Computed values

compound & space group & case & theory & result \\
\hline
GeSn$_{2}$S$_{3}$Se$_{3}$ & R3 & - & rVV10 & mean atomic volume 24 Å3/atom \\
Nb$_{3}$Ta$_{3}$As$_{3}$SbP$_{2}$ & C2 & - & optPBE-vdW & E$_{form}$ -0.5 eV/atom \\
MgCd2Zn2S5 & Imm2 & +1% biaxial strain in the (001) plane, other dimensions held & PET-OMat-S (machine-learned potential) & E$_{strain}$ 1.778 meV atom⁻¹; average in-plane stress (tensile positive) 1.210 GPa \\
AlGa$_{2}$B$_{2}$Sb$_{5}$ & R3m & - & PET-OMat-S (machine-learned potential) & E$_{form}$ 0.2 eV/atom \\